Crystal & Case & Method & Remark & Total ionisation cross section σ$_{ion}$ for 12 eV electrons [Å²] & Total ionisation cross section σ$_{ion}$ for 15 eV electrons [Å²] & Total ionisation cross section σ$_{ion}$ for 20 eV electrons [Å²] & Total ionisation cross section σ$_{ion}$ for 30 eV electrons [Å²] & Total ionisation cross section σ$_{ion}$ for 50 eV electrons [Å²] & Total ionisation cross section σ$_{ion}$ for 70 eV electrons [Å²] \\
\hline
gaseous SiMe2Cl2 & name: dichlorodimethylsilane & binary-encounter-Bethe (BEB) theory on G0W0 levels//ωB97X-D3(BJ) & not checked against measurements & 0.129 & 1.78 & 5.76 & 11.2 & 15.4 & 16.0 \\
gaseous BClBr2 & name: dibromochloroborane & binary-encounter-Bethe (BEB) theory on G0W0 levels//ωB97X-D3(BJ) & not checked against measurements & 0.296 & 2.17 & 5.58 & 9.86 & 12.9 & 13.2 \\